First-principles data

* InAl4N2P3 (#119): HSE06 (remark: doubtful) calculated energy band gap 0.3 eV
* As2Se3 (#164): r2SCAN0 calculated energy band gap 1.6 eV [experimental value: As2Se3 (amorphous): optical gap 1.75 eV (approximate)]